## gaseous W(CO)5(PMe3)⁺, doublet, cation of: pentacarbonyl(trimethylphosphine)tungsten
ωB97X-D3(BJ) results
shortest central atom–ligand distance d(W–C): 2.093 Å
maximum centre-to-ligand W–C distance: 2.103 Å
R_W–P: 2.517 Å
smallest C–W–C bond angle: 84 degrees
max. bond angle C-W-C: 177 degrees
smallest C–W–P valence angle: 87 degrees

## gaseous W(CO)5(NMe3), name: pentacarbonyl(trimethylamine)tungsten
ωB97X-D3(BJ) results
shortest central atom–ligand distance d(W–C): 1.983 Å
maximum centre-to-ligand W–C distance: 2.054 Å
R_W–N: 2.376 Å
smallest C–W–C bond angle: 87 degrees
max. bond angle C-W-C: 176 degrees
smallest C–W–N valence angle: 90 degrees